Simulation summary

cubic iron rhodium antimonide FeRhSb in #216 | r²SCAN | shear modulus: 38 GPa | Young's modulus (Y): 106 GPa
tetragonal vanadium manganese carbide VMnC in #123 | r²SCAN | magnetic moment: 0.00 μB per atom